First-principles data

According to r²SCAN, ThScZn2Ga2 [P-3m1] has a field gradient Vzz (Th) of -12.6 ×10²¹ V/m², a field gradient's asymmetry (Th) of 0.00, a quadrupole coupling size (Th) of 944 MHz, a highest NQR line (Th) of 283 MHz, a field gradient Vzz (Sc) of -1.76 ×10²¹ V/m² and a field gradient's asymmetry (Sc) of 0.00.
At the r²SCAN level, Ti2Ni2Ir2GaAl [P-4m2] shows a field gradient Vzz (Ni) of -5.07 ×10²¹ V/m², a field gradient's asymmetry (Ni) of 0.12, a quadrupole coupling size (Ni) of 19.9 MHz, a highest NQR line (Ni) of 9.95 MHz, a field gradient Vzz (Ga) of 2.46 ×10²¹ V/m² and a field gradient's asymmetry (Ga) of 0.00.
At the r²SCAN level, Ba3Sr6Pt [R-3m] shows a field gradient Vzz (Ba) of 2.70 ×10²¹ V/m², a field gradient's asymmetry (Ba) of 0.20, a quadrupole coupling size (Ba) of 15.4 MHz and a highest NQR line (Ba) of 7.75 MHz.
At the r²SCAN level, BaCaZn2Ga2 [P-3m1] shows a field gradient Vzz (Ba) of -6.17 ×10²¹ V/m², a field gradient's asymmetry (Ba) of 0.00, a quadrupole coupling size (Ba) of 35.2 MHz, a highest NQR line (Ba) of 17.6 MHz, a field gradient Vzz (Ca) of 1.26 ×10²¹ V/m² and a field gradient's asymmetry (Ca) of 0.00.
At the r²SCAN level, Ca12Cu6Ga [Im-3] shows a field gradient Vzz (Ca) of 1.42 ×10²¹ V/m², a field gradient's asymmetry (Ca) of 0.29, a quadrupole coupling size (Ca) of 1.40 MHz, a highest NQR line (Ca) of 0.298 MHz, a field gradient Vzz (Cu) of 3.24 ×10²¹ V/m² and a field gradient's asymmetry (Cu) of 0.03.
At the r²SCAN level, La3NiFeS7 [P63] shows a field gradient Vzz (La) of 10.9 ×10²¹ V/m², a field gradient's asymmetry (La) of 0.89, a quadrupole coupling size (La) of 54.5 MHz, a highest NQR line (La) of 10.7 MHz, a field gradient Vzz (Ni) of 1.28 ×10²¹ V/m² and a field gradient's asymmetry (Ni) of 0.00.
According to r²SCAN, Rb2Cu2TiS4 [P42/mcm] has a field gradient Vzz (S) of 5.22 ×10²¹ V/m², a field gradient's asymmetry (S) of 0.46, a quadrupole coupling size (S) of 8.76 MHz and a highest NQR line (S) of 4.53 MHz.
At the r²SCAN level, Cu3AsO4 [P-43m] shows a field gradient Vzz (Cu) of 5.60 ×10²¹ V/m², a field gradient's asymmetry (Cu) of 0.00, a quadrupole coupling size (Cu) of 29.8 MHz, a highest NQR line (Cu) of 14.9 MHz, a field gradient Vzz (As) of 0.00 ×10²¹ V/m² and a field gradient Vzz (O) of 12.0 ×10²¹ V/m².